First-principles data

3C-silicon carbide, Fe at the Si position, 3C polytype, charge 0, spin 2, about C3v symmetry, nucleus: Si with 4 C at 1.88 to 1.90 Å, 3.09 Å from the atom with the most spin, mean of 3 alike
functional: PBEsol on HSE06 geometries
remark: may be spin-contaminated; the isotropic part lacks core polarization
isotropic ²⁹Si hyperfine coupling a: -7.46 MHz
axial ²⁹Si hyperfine coupling b (A∥ = a + 2b): -0.83 MHz